crystal & symmetry & case & functional & remark & lowest optical phonon at the zone centre (negative if imaginary) [cm⁻¹] \\
\hline
KLaCrO$_3$ & Imm2 & - & MACE-MPA-0 (machine-learned potential) & not the ground state & -123.8 \\
BaCd$_2$P$_2$ & P$\bar{3}$m1 & -2.4% biaxial strain parallel to (0001), zero out-of-plane strain & DFT-PBE & - & 69.77 \\
LiAlS2 & P3m1 & - & WC & - & 78.49 \\
ZrBeSi & P6$_3$/mmc & +1.5% biaxial strain parallel to (10$\bar{1}$0), zero out-of-plane strain & DFT-PBEsol & - & 173.9 \\